Calculated properties

| Crystal | Space group | System | Functional | Result | expt. |
|---|---|---|---|---|---|
| KNaPtAs2 | P-1 | - | r2SCAN | mass density 6.19 g/cm³; formation energy with respect to competing phases 46 meV/atom; cohesive energy of the solid 3.26 eV per atom | - |
| SrLuCuTe3 | Cmcm | - | DD-r²SCANH with spin-orbit coupling | DD-r²SCANH direct–fundamental gap difference Eg,dir − Eg 0.30 eV | - |
| NaLuO2 | R-3m | - | PBE | E_f -2.78 eV per atom | - |
| Na3B5O9 | C2 | - | r2SCAN | calculated band-gap energy 4.13 eV | - |
| RbF3 | R-3m | - | r2SCAN | mass density 2.45 g/cm³; formation energy with respect to competing phases 43 meV/atom; cohesive energy of the solid 2.36 eV per atom | - |
| SiP2O7 | P2_1/c | - | r2SCAN | mass density 3.56 g/cm³; formation energy with respect to competing phases 63 meV/atom; cohesive energy of the solid 5.58 eV per atom | density 3.046 g/cm³ (AIII, monoclinic, single crystal, X-ray density, X-ray diffraction) |
| LaMgAgP2 | P3m1 | - | HSE06 | calculated lowest direct bandgap 2.04 eV | - |
| potassium graphite (KC8) | - | - | r²SCAN+rVV10 | elastic shear modulus 80 GPa; Young's modulus 194 GPa | - |
| NbNi2Zn | Fm-3m | - | r2SCAN | calculated band-gap energy 0.00 eV | - |
| NaZnH3 | Pm-3m | - | PBE | volume per atom 10.0 Å³/atom | - |
| Ac2NiCoO6 | R-3 | - | HSE06 | bandgap calculated with the HSE06 hybrid functional 0.76 eV | - |
| CrTaO4 | I4_1md | - | a test of r²SCAN+U's magnetic order (no splitting calculated) | average altermagnetic spin splitting (HSE06) 0.000 eV | - |
| NaScGe2O6 | C2/c | - | HSE06 | calculated lowest direct bandgap 5.70 eV | - |
| CaCrF6 | R-3 | - | r²SCAN+U | mass density 2.99 g/cm³; formation energy with respect to competing phases -20 meV/atom | - |
| NaCeTi2O6 | Pmc2_1 | - | PBE | incompressibility 152 GPa | - |
| Si2(CN2)N2 | P4_2/m | - | r2SCAN | E_f -0.69 eV per atom | - |
| EuYScZrO6 | P2_1 | - | r2SCAN | mass density 6.07 g/cm³; formation energy with respect to competing phases 23 meV/atom; cohesive energy of the solid 7.00 eV per atom | - |
| Ag2WSe4 | I-42m | - | vdW-DF-cx | net spin moment 0.00 μB/atom | - |
| Sr2Pd2Ge | Fdd2 | - | r2SCAN | E_f -0.76 eV per atom | - |
| KMgInSb2 | I-4m2 | - | HSEsol | E_f -0.47 eV per atom | - |
| V2MoO8 | P1 | - | HSE06 | calculated band-gap energy 3.87 eV | - |
| LaReC2 | Pnma | - | r2SCAN | net spin moment 0.00 μB/atom | - |
| Eu5Ge3 | I4/mcm | - | PBE | net spin moment 4.38 μB/atom | - |
| Na2B2Te3O13 | P1 | - | r2SCAN | mass density 5.21 g/cm³; cohesive energy of the solid 4.44 eV per atom | - |
| FeO | C2/m | - | r²SCAN+U | mass density 3.24 g/cm³; formation energy with respect to competing phases 171 meV/atom | FeO (Fm-3m): density 5870 kg/m³ |
| KBaVP2 | C2/m | - | r2SCAN | volume per atom 27.6 Å³/atom | - |
| Ce2Pt | Pnma | - | r2SCAN | mass density 9.75 g/cm³; formation energy with respect to competing phases -5 meV/atom; cohesive energy of the solid 5.35 eV per atom; DOS at EF 1.34 per eV per atom | - |
| ZrBrCl | Pnma | nonmagnetic calculation | r²SCAN+rVV10 | mass density 4.70 g/cm³; cohesive energy of the solid 4.66 eV per atom | - |
| HgCd2F6 | I4/mmm | - | HSE06 | E_f -2.04 eV per atom | - |
| LaSeI | R-3m | - | DD-r²SCANH with spin-orbit coupling | DD-r²SCANH direct–fundamental gap difference Eg,dir − Eg 0.26 eV | - |
| BaNi2P2 | I4/mmm | - | r²SCAN+rVV10 | net spin moment 0.00 μB/atom | - |
| Ba2TeBr2Cl | I4/mmm | - | PBE | volume per atom 38.4 Å³/atom | - |